1. MoNi (P4/mmm), (110) surface, 11.1 Å film: GGA-PBE electron work function 4.3 eV
2. NbGe$_{2}$ (niobium digermanide) (I4/mmm, No. 139), (001) face, slab thickness = 8.5 Å: GGA-PBEsol electron work function 4.2 eV
3. AgInSn (Cm), (010) surface, 8.5 Å film: GGA-PBE electron work function 3.9 eV
4. Ti$_{5}$WC$_{6}$(100) slab (C2/m, No. 12), slab thickness = 19.2 Å: r²SCAN electron work function 4.1 eV
5. Cu2Sb, (001) film, about 12 Å thick: GGA-PBE electron work function 4.5 eV
6. SnCu$_{2}$Mg$_{2}$Sb(100) slab (Pmn2$_{1}$, No. 31), slab thickness = 8.7 Å: r²SCAN+D3(BJ) electron work function 4.3 eV
7. Mo$_{2}$Nb(10-10) slab (P-3m1, No. 164), slab thickness = 3.9 Å: r²SCAN electron work function 4.2 eV
8. NiCoSi$_{4}$(101) slab (P4/mmm, No. 123), slab thickness = 9.2 Å: LDA electron work function 5.1 eV